Calculated properties

| crystal | symmetry | method | result | expt. |
|---|---|---|---|---|
| orthorhombic In2AuCu | #38 | r2SCAN meta-GGA | unscreened plasma energy of the conduction electrons 8.03 eV; smallest principal Drude plasma energy ħω_p 7.89 eV; lowest plasmon energy 10.86 eV; −Re(ε)/Im(ε) at a wavelength of 633 nm 0.93; solar absorptance of an opaque sample 19 %; luminous transmittance T_lum for a 10 nm thin film 18 % | - |
| orthorhombic InNi4Si | #26 | r2SCAN meta-GGA | calculated band gap 0.00 eV | - |
| tetragonal Cu5Pd4Ni | #123 | r2SCAN meta-GGA | average volume per atom 12.8 Å³ per atom | - |
| monoclinic CrTlAsO6 | #5 | r2SCAN shifted to the HSE06 gap | refractive index (589 nm, 29° from c) 2.36; refractive index for 589 nm light polarised parallel to the b-axis 2.89; index of refraction at 589 nm along a principal axis tilted 30° from a 3.00 | - |
| tetragonal Sn6Ru4Sr | #121 | r2SCAN meta-GGA | average volume per atom 21.6 Å³ per atom | - |
| monoclinic Au2NaF7 | #15 | r2SCAN meta-GGA | electric field gradient Vzz at Na -0.37 ×10²¹ V/m²; Na-site field-gradient asymmetry parameter 0.98; modulus of the sodium nuclear quadrupole coupling e²Qq/h 0.922 MHz; highest-frequency Na NQR line 0.530 MHz | - |
| trigonal Mn2AgRb3Br9 | #164 | r2SCAN+U+rVV10 | mean Bader charge on rubidium atoms 0.88 e; mean Bader charge on silver atoms 0.63 e; mean Bader charge on manganese atoms 1.38 e; mean Bader charge on bromine atoms -0.67 e | - |
| hexagonal AlZn2Mg3Y3 | #189 | r2SCAN meta-GGA | free-carrier plasma frequency 3.04 eV; vF,rms 3.48 ×10⁵ m/s; product of electrical resistivity ρ and carrier mean free path λ 19.9 ×10⁻¹⁶ Ω m²; lowest Drude plasma frequency 2.68 eV; max. plasma freq. 3.65 eV; ρλ along the most favorable axis 13.2 ×10⁻¹⁶ Ω m² | - |
| orthorhombic perovskite rubidium niobate | - | r2SCAN meta-GGA | Nb–O nearest-neighbor distance 1.85 Å; Rb–O nearest-neighbor distance 2.81 Å | - |
| cubic manganese(II) fluoride | #205 | HSE06 hybrid DFT | calculated minimum direct band gap 4.69 eV | MnF2 (rutile, P42/mnm): band gap = 9.0 eV |
| orthorhombic PtPd3Sb2 | #36 | r2SCAN meta-GGA | density of states at the Fermi energy including spin-orbit interaction 0.23 per eV per atom | - |
| YCoOs | Imma | r2SCAN meta-GGA | absolute local spin moment on Co including SOC 1.64 μB | - |